Simulation summary

With LDA, we obtain for Cs2TlInCl4 (space group P2/m) a shear modulus (Hill average) of 8.16 GPa, a Young's modulus (Hill average) of 21.97 GPa, a Poisson's ratio (Hill average) of 0.346, a longitudinal speed of sound in a polycrystal of 2.796 km/s and a transverse speed of sound in a polycrystal of 1.355 km/s. With PET-OMat-S (machine-learned potential), we obtain for Pt2MgGa (space group P4/mmm) a shear modulus (Hill average) of 52.24 GPa, a Young's modulus (Hill average) of 139.4 GPa, an elastic constant C11 of 213.7 GPa, an elastic constant C12 of 83.21 GPa, an elastic constant C13 of 118.7 GPa and an elastic constant C33 of 193.9 GPa. Calculations on AlInPSb (space group P$\bar{4}$m2) with PBEsol yield a shear modulus (Hill average) of 29.55 GPa, a Young's modulus (Hill average) of 76.13 GPa, an elastic constant C11 of 107.3 GPa, an elastic constant C12 of 27.40 GPa, an elastic constant C13 of 45.97 GPa and an elastic constant C33 of 85.36 GPa. With MACE-MPA-0 (machine-learned potential), we obtain for AuBO2 (space group Cc) a shear modulus (Hill average) of 16.15 GPa, a Young's modulus (Hill average) of 42.74 GPa, a Poisson's ratio (Hill average) of 0.323, a longitudinal speed of sound in a polycrystal of 3.153 km/s, a transverse speed of sound in a polycrystal of 1.613 km/s and an elastic Debye temperature of 213.3 K. Calculations on PtSe2Br6 (space group P-1) with rev-vdW-DF2 yield a shear modulus (Hill average) of 4.31 GPa, a Young's modulus (Hill average) of 11.62 GPa and a Poisson's ratio (Hill average) of 0.348. Calculations on Sn$_{2}$CuCo (space group P$\bar{3}$m1) with PET-OMat-S (machine-learned potential) yield a shear modulus (Hill average) of 35.19 GPa, a Young's modulus (Hill average) of 94.06 GPa, an elastic constant C11 of 135.0 GPa, an elastic constant C12 of 89.18 GPa, an elastic constant C13 of 64.55 GPa and an elastic constant C33 of 155.7 GPa. With PET-MAD-S 1.6 (machine-learned potential), we obtain for Ca3In2Al (space group Cmmm) a shear modulus (Hill average) of 22.79 GPa, a Young's modulus (Hill average) of 56.56 GPa, a Poisson's ratio (Hill average) of 0.241, a longitudinal speed of sound in a polycrystal of 4.188 km/s, a transverse speed of sound in a polycrystal of 2.447 km/s and an elastic Debye temperature of 268.0 K. Calculations on HfHgF$_{6}$ (space group Fm$\bar{3}$m) with PBEsol yield a shear modulus (Hill average) of 14.71 GPa, a Young's modulus (Hill average) of 41.32 GPa, an elastic constant C11 of 136.5 GPa, an elastic constant C12 of 40.23 GPa and an elastic constant C44 of 4.69 GPa. Calculations on Zr3NbSi4 (space group Pm) with MACE-MPA-0 (machine-learned potential) yield a shear modulus (Hill average) of 102.8 GPa, a Young's modulus (Hill average) of 253.8 GPa, a Poisson's ratio (Hill average) of 0.234, a longitudinal speed of sound in a polycrystal of 7.126 km/s, a transverse speed of sound in a polycrystal of 4.200 km/s and an elastic Debye temperature of 538.4 K. With Stillinger-Weber (force field), we obtain for Cd4ZnTe5 (space group I-4m2) a shear modulus (Hill average) of 19.77 GPa, a Young's modulus (Hill average) of 51.67 GPa, an elastic constant C11 of 75.55 GPa, an elastic constant C12 of 25.83 GPa, an elastic constant C13 of 33.50 GPa and an elastic constant C33 of 64.53 GPa. With MACE-MPA-0 (machine-learned potential), we obtain for In$_{3}$AlPAsSb$_{2}$ (space group Cm) a shear modulus (Hill average) of 21.61 GPa, a Young's modulus (Hill average) of 56.87 GPa, a highest zone-centre vibration of the computed cell of 371.9 cm⁻¹, an energy of mixing from In4PAsSb2 and Al4PAsSb2 in the I-42m structure of -2.624 meV/atom, a Poisson's ratio (Hill average) of 0.316 and a Vickers hardness (empirical estimate) of 3.263 GPa. With PET-OMat-S+D3(BJ) (machine-learned potential), we obtain for KNa2P (space group Fm-3m) a shear modulus (Hill average) of 17.72 GPa, a Young's modulus (Hill average) of 43.44 GPa, an elastic constant C11 of 45.07 GPa, an elastic constant C12 of 17.03 GPa, an elastic constant C44 of 20.73 GPa and a Poisson's ratio (Hill average) of 0.226. With PET-OMat-S (machine-learned potential), we obtain for MoNbGe$_{2}$ (space group Imm2) a shear modulus (Hill average) of 53.57 GPa, a Young's modulus (Hill average) of 143.6 GPa, a Poisson's ratio (Hill average) of 0.341, a longitudinal speed of sound in a polycrystal of 5.239 km/s, a transverse speed of sound in a polycrystal of 2.576 km/s and an elastic Debye temperature of 333.7 K. Calculations on Al$_{2}$Ga$_{3}$La (space group P$\bar{3}$m1) with MACE-MPA-0 (machine-learned potential) yield a shear modulus (Hill average) of 17.96 GPa, a Young's modulus (Hill average) of 49.29 GPa, an elastic constant C11 of 105.7 GPa, an elastic constant C12 of 61.38 GPa, an elastic constant C13 of 37.69 GPa and an elastic constant C33 of 99.54 GPa. With PET-OMat-S (machine-learned potential), we obtain for Be$_{4}$AgLiNa$_{2}$Sb$_{4}$ (space group C2/m) a shear modulus (Hill average) of 12.80 GPa, a Young's modulus (Hill average) of 34.37 GPa, a highest zone-centre vibration of the computed cell of 461.3 cm⁻¹, a Poisson's ratio (Hill average) of 0.343, a longitudinal speed of sound in a polycrystal of 3.419 km/s and a transverse speed of sound in a polycrystal of 1.671 km/s. Calculations on MoTi3CN (space group Amm2) with PET-MAD-S 1.6 (machine-learned potential) yield a shear modulus (Hill average) of 109.6 GPa, a Young's modulus (Hill average) of 281.6 GPa, a Poisson's ratio (Hill average) of 0.284, a longitudinal speed of sound in a polycrystal of 7.871 km/s, a transverse speed of sound in a polycrystal of 4.319 km/s and an elastic Debye temperature of 617.6 K. With PBEsol, we obtain for HgCd$_{5}$Se$_{3}$Te$_{3}$ (space group P3m1) a shear modulus (Hill average) of 13.59 GPa, a Young's modulus (Hill average) of 37.07 GPa, an elastic constant C11 of 64.44 GPa, an elastic constant C12 of 38.81 GPa, an elastic constant C13 of 31.78 GPa and an elastic constant C33 of 74.77 GPa. Calculations on Al$_{5}$N$_{2}$P$_{2}$As (space group R3m) with PET-OMat-S (machine-learned potential) yield a shear modulus (Hill average) of 41.07 GPa, a Young's modulus (Hill average) of 107.7 GPa, an elastic constant C11 of 137.9 GPa, an elastic constant C12 of 64.13 GPa, an elastic constant C13 of 61.22 GPa and an elastic constant C33 of 227.0 GPa. With PET-OMAD-S (machine-learned potential), we obtain for Ru$_{2}$MoW (space group P4/mmm) a shear modulus (Hill average) of 106.0 GPa, a Young's modulus (Hill average) of 284.6 GPa, an elastic constant C11 of 498.0 GPa, an elastic constant C12 of 142.7 GPa, an elastic constant C13 of 257.8 GPa and an elastic constant C33 of 401.6 GPa. With MACE-MPA-0 (machine-learned potential), we obtain for Lu4PAsBiSb (space group P2/m) a shear modulus (Hill average) of 39.86 GPa, a Young's modulus (Hill average) of 100.3 GPa, a Poisson's ratio (Hill average) of 0.258, a longitudinal speed of sound in a polycrystal of 3.616 km/s, a transverse speed of sound in a polycrystal of 2.066 km/s and an elastic Debye temperature of 233.0 K. Calculations on HgCd4SSe4 (space group Imm2) with PET-OMAD-S (machine-learned potential) yield a shear modulus (Hill average) of 14.62 GPa, a Young's modulus (Hill average) of 40.15 GPa, a Poisson's ratio (Hill average) of 0.373, a longitudinal speed of sound in a polycrystal of 3.463 km/s, a transverse speed of sound in a polycrystal of 1.559 km/s and an elastic Debye temperature of 173.3 K. With Stillinger-Weber (force field), we obtain for Hg$_{6}$STe$_{5}$ (space group C222) a shear modulus (Hill average) of 15.39 GPa, a Young's modulus (Hill average) of 41.51 GPa, a Poisson's ratio (Hill average) of 0.348, a longitudinal speed of sound in a polycrystal of 2.861 km/s, a transverse speed of sound in a polycrystal of 1.381 km/s and an elastic Debye temperature of 145.4 K. With PET-MAD-S 1.6 (machine-learned potential), we obtain for AgCu2SbTe4 (space group I-42m) a shear modulus (Hill average) of 9.47 GPa, a Young's modulus (Hill average) of 26.59 GPa, an elastic constant C11 of 53.62 GPa, an elastic constant C12 of 43.77 GPa, an elastic constant C13 of 40.55 GPa and an elastic constant C33 of 54.32 GPa. Calculations on B2 RhSc with PET-OMAD-S (machine-learned potential) yield a shear modulus (Hill average) of 50.32 GPa, a Young's modulus (Hill average) of 134.7 GPa, an elastic constant C11 of 193.7 GPa, an elastic constant C12 of 112.1 GPa, an elastic constant C44 of 57.92 GPa and a Poisson's ratio (Hill average) of 0.339. With PET-MAD-S 1.6 (machine-learned potential), we obtain for AgYSe$_{2}$ (space group P$\bar{4}$2$_{1}$m) a shear modulus (Hill average) of 28.65 GPa, a Young's modulus (Hill average) of 73.31 GPa, an elastic constant C11 of 89.94 GPa, an elastic constant C12 of 39.21 GPa, an elastic constant C13 of 39.84 GPa and an elastic constant C33 of 80.96 GPa. Calculations on BaCuAs (space group P-6m2) with r2SCAN yield a shear modulus (Hill average) of 37.17 GPa, a Young's modulus (Hill average) of 91.59 GPa, an elastic constant C11 of 119.3 GPa, an elastic constant C12 of 35.38 GPa and an elastic constant C13 of 25.49 GPa. Calculations on AlLiTe$_{2}$ (space group P$\bar{3}$m1) with PET-OMAD-S (machine-learned potential) yield a shear modulus (Hill average) of 19.08 GPa, a Young's modulus (Hill average) of 50.02 GPa, an elastic constant C11 of 81.28 GPa, an elastic constant C12 of 36.34 GPa, an elastic constant C13 of 19.06 GPa and an elastic constant C33 of 86.10 GPa. With SevenNet-l3i5 (machine-learned potential), we obtain for InRu$_{2}$Cr (space group R$\bar{3}$m) (remark: not the ground state) a shear modulus (Hill average) of 39.07 GPa, a Young's modulus (Hill average) of 110.0 GPa, a highest zone-centre vibration of the computed cell of 222.9 cm⁻¹, a Poisson's ratio (Hill average) of 0.407, a longitudinal speed of sound in a polycrystal of 4.968 km/s and a transverse speed of sound in a polycrystal of 1.966 km/s. With SevenNet-0 (machine-learned potential), we obtain for MnRu3Ga2 (space group P-3m1) a shear modulus (Hill average) of 46.91 GPa, a Young's modulus (Hill average) of 130.2 GPa, an elastic constant C11 of 273.9 GPa, an elastic constant C12 of 166.4 GPa, an elastic constant C13 of 148.9 GPa and an elastic constant C33 of 267.2 GPa. With PET-OMAD-S (machine-learned potential), we obtain for Al2BiSbO8 (space group Cmmm) a shear modulus (Hill average) of 105.9 GPa, a Young's modulus (Hill average) of 268.6 GPa, a Poisson's ratio (Hill average) of 0.268, a longitudinal speed of sound in a polycrystal of 7.118 km/s, a transverse speed of sound in a polycrystal of 4.006 km/s and an elastic Debye temperature of 601.2 K. Calculations on Zn3CdAs4P4 (space group P1) with PET-MAD-S 1.6 (machine-learned potential) yield a shear modulus (Hill average) of 28.78 GPa, a Young's modulus (Hill average) of 71.93 GPa, a highest zone-centre vibration of the computed cell of 368.5 cm⁻¹, an energy of mixing from CdAsP and ZnAsP in the I212121 structure of 7.733 meV/atom, a Poisson's ratio (Hill average) of 0.250 and a longitudinal speed of sound in a polycrystal of 4.234 km/s. Calculations on CaCd2ZnTe4 (space group I-4) with PET-MAD-S 1.6 (machine-learned potential) yield a shear modulus (Hill average) of 11.17 GPa, a Young's modulus (Hill average) of 30.52 GPa, an elastic constant C11 of 46.36 GPa, an elastic constant C12 of 33.12 GPa, an elastic constant C13 of 33.58 GPa and an elastic constant C33 of 49.89 GPa.